First-principles data

When MgCu$_{2}$Ga$_{3}$(121) (space group Immm) is calculated with r2SCAN, the E$_{surf}$ is 0.9 J/m2.
When AgIn$_{2}$I$_{3}$(101) (space group Pnma) is calculated with r2SCAN (remark: perhaps lowered by a distortion), the E$_{surf}$ is 0.1 J/m2.
We ran r2SCAN on SrMgPd(001) (space group Pnma) and found that its E$_{surf}$ is 0.8 J/m2.
We ran r2SCAN on Hf$_{5}$Sn$_{2}$(100) (space group C2/m) and found that its E$_{surf}$ is 1.7 J/m2.
When the (0001) surface of Ag6TcF12 (space group R-3) is calculated with r2SCAN, the E$_{surf}$ is 0.2 J/m2.
We ran r2SCAN on δ′-dititanium nitride(101) (space group I4$_{1}$/amd) and found that its E$_{surf}$ is 2.6 J/m2.
When Ni$_{6}$CuAl(112) (space group P4/mmm) is calculated with r2SCAN, the E$_{surf}$ is 2.0 J/m2.
We ran r2SCAN on Y$_{18}$Cu$_{6}$GeSi$_{5}$S$_{42}$(0001) (space group R3) (remark: may be polar) and found that its E$_{surf}$ is 0.9 J/m2.
We ran r2SCAN+rVV10 on the (001) surface of LaGe (space group Pnma) and found that its E$_{surf}$ is 1.0 J/m2.
When Co$_{3}$Pb$_{5}$Ge(111) (space group C2/m) is calculated with r2SCAN, the E$_{surf}$ is 0.7 J/m2.
We ran r2SCAN on Nd$_{3}$Ni$_{3}$Bi$_{4}$(310) (space group I$\bar{4}$3d) (non-spin-polarized) and found that its E$_{surf}$ is 1.0 J/m2.
We ran r2SCAN on ordered GaAs$_{0.875}$P$_{0.125}$(100) (space group F$\bar{4}$3m) and found that its E$_{surf}$ is 1.0 J/m2.
When Cu$_{2}$In$_{2}$SeS$_{3}$(30$\bar{1}$) (space group C2) is calculated with r2SCAN+rVV10, the E$_{surf}$ is 0.7 J/m2.
We ran r2SCAN+rVV10 on the (110) surface of Ca3SnSe4 (space group P4/mmm) and found that its E$_{surf}$ is 0.5 J/m2.
We ran r2SCAN+rVV10 on a (0001)-oriented surface of niobium disulfide (NbS$_{2}$) (space group P6$_{3}$/mmc) and found that its E$_{surf}$ is 0.2 J/m2.
We ran r2SCAN on B20 rhodium silicide(100) (space group P2$_{1}$3) and found that its E$_{surf}$ is 1.5 J/m2.